Calculated properties

| formula | method | result | measured |
|---|---|---|---|
| (100)-oriented B2 MgO surface | r²SCAN | work function 1.95 eV | MgO (Fm-3m): work function 4.7 eV |
| orthorhombic Y₂W₃O₁₂ | r²SCAN | surface V_O formation energy 4.60 eV | - |